{"formula": "cubic Sc2O3", "case": "Sc-site Ca (Ca(Sc)), on the 8a site with 6 O neighbours at a mean 2.12 Å", "xc": "r2SCAN", "shortest Ca–O separation, defect charge 0 [Å]": 2.26, "Ca dopant offset from the lattice site at q = 0 [Å]": 0.03}
{"formula": "ferroelectric LiNbO3", "sg": "R3c", "case": "Nb-site Ca (Ca(Nb))", "xc": "r2SCAN", "remark": "this charge state isn't settled", "shortest Ca–O separation, defect charge +3 [Å]": 2.18, "Ca dopant offset from the lattice site at q = +3 [Å]": 0.25}